{"formula": "BaYFe2O5", "sg": "P4/mmm, no. 123", "xc": "r2SCAN+U shifted to the HSE06 gap", "refractive index at 589 nm": 1.87}
{"formula": "Al2WO6", "sg": "P4_2/mnm, no. 136", "case": "V_W⁰, W-rich", "xc": "r2SCAN", "remark": "ends as Al on W's site, 3.5 Å from a vacancy of Al", "formation energy [eV]": 15.1}
{"formula": "La5Au2Zn", "sg": "I4/mcm", "case": "197Au Mössbauer spectrum", "xc": "r2SCAN", "quadrupole splitting (Au) [mm/s]": 1.15, "field gradient Vzz (Au) [×10²¹ V/m²]": 10.0, "field gradient's asymmetry (Au)": 0.73}
{"formula": "ThMgIr2H6", "sg": "R-3m", "xc": "r2SCAN", "field gradient Vzz (Ir) [×10²¹ V/m²]": -4.56, "field gradient's asymmetry (Ir)": 0.00, "quadrupole coupling size (Ir) [MHz]": 90.0, "highest NQR line (Ir) [MHz]": 45.0}
{"formula": "FePd4Pt3", "sg": "Pmmn, no. 59", "xc": "r2SCAN + SOC", "magnetic anisotropy constant [MJ/m³]": 1.44, "magnetic anisotropy energy [meV per magnetic atom]": 1.1, "magnetic anisotropy field [T]": 6.7, "magnetic hardness parameter": 2.49, "bound on the energy product [kJ/m³]": 58}
{"formula": "C13H8AuN3S2", "sg": "C2, no. 5", "xc": "r2SCAN+rVV10", "field gradient Vzz (Au) [×10²¹ V/m²]": 22.9, "field gradient's asymmetry (Au)": 0.65, "quadrupole coupling size (Au) [MHz]": 303, "highest NQR line (Au) [MHz]": 162}
{"formula": "MoPdPt", "sg": "Pmmn, no. 59", "xc": "r2SCAN", "field gradient's asymmetry (Mo)": 0.01}
{"formula": "CaBi2O4", "sg": "C2/c", "case": "holes", "xc": "HSE06", "Seebeck coefficient at 600 K (doping 1e+18 per cm³) [μV/K]": 743, "Seebeck coefficient at 600 K (doping 1e+19 per cm³) [μV/K]": 544, "Seebeck coefficient at 600 K (doping 1e+20 per cm³) [μV/K]": 347, "Seebeck coefficient at 600 K (doping 1e+21 per cm³) [μV/K]": 158}
{"formula": "film of InGaO3(11-20) on RbGeI3(100)", "xc": "r2SCAN+rVV10", "work of separation [J/m²]": 1.13, "shortest distance across [Å]": 2.00, "interface dipole [eV]": -2.44}
{"formula": "Ba6PdCu", "sg": "P-31c, no. 163", "xc": "r2SCAN", "field gradient Vzz (Ba) [×10²¹ V/m²]": -7.11, "field gradient's asymmetry (Ba)": 0.30, "quadrupole coupling size (Ba) [MHz]": 40.6, "highest NQR line (Ba) [MHz]": 20.6, "field gradient Vzz (Pd) [×10²¹ V/m²]": 0.37, "field gradient's asymmetry (Pd)": 0.00}
{"formula": "film of trigonal SiO2(01-11) on Ca2SiO4(100)", "xc": "r2SCAN+rVV10", "work of separation [J/m²]": 1.22, "interface dipole [eV]": 2.07}
{"formula": "Li2Cu2IrO6", "sg": "C2/m, no. 12", "xc": "r2SCAN + SOC", "orbital moments (spins along [0.62 0 1], Cu) [μB]": 0.043, "orbital moments (spins along [0.62 0 1], Ir) [μB]": 0.007, "orbital moments (spins along [1 0 −0.31], Cu) [μB]": 0.067, "orbital moments (spins along [1 0 −0.31], Ir) [μB]": 0.019}